With ωB97X-D3(BJ), we obtain for the gas-phase oxidative addition Ru(Me-amd)2(CO) + CH4 → RuH(Me-amd)2(CH3)(CO) (Me-amd: N,N'-dimethylacetamidinate) a q(Ru) (Hirshfeld, reactant 1) of 0.47 e, a length of the reacting C–H bond in the second reactant of 1.10 Å, a Mayer bond order in reactant 2 of the C–H bond involved in the reaction of 1.00 and a charge on the carbon centre in the second reactant by Hirshfeld partitioning of -0.17 e.